Computed values

Compound & System & Functional & Remark & Reaction energy relative to isolated adsorbed species, without coadsorbate interactions [eV] \\
\hline
elementary step NCCN* → 2CN* on the Mo(321) surface & - & rev-vdW-DF2 & not checked against measurements & -1.31 \\
the reaction CH2CH* → C2H2* + H* on N-terminated ε-TaN(10-11) & - & rev-vdW-DF2 & not checked against measurements & -0.90 \\
reaction H2* → 2 H* on Ru(0001) precovered with 1.9 dmpd per nm² & 1.59 nm² cell, dmpd: 2,4-dimethylpentadienyl & RPBE//rev-vdW-DF2 & not checked against measurements; an adsorbed state may be short-lived & -0.65 \\
elementary step BF(ads) + H(ads) → HF(ads) + B(ads) on Rh(111) & - & rev-vdW-DF2 & not checked against measurements & 2.23 \\